Simulation summary

Pb4Zr3TiO12 (PZT 75/25) (No. 8), S on the O site (site 2 of 7), with 8.33% sulfur; AK13; theoretical widest gap near the Fermi level 3.111 eV; theoretical gap between filled and empty levels 3.111 eV